Computed values

phi-Mn₃Al₁₀
functional: HSE06
remark: doubtful
ΔHf: -0.06 eV/atom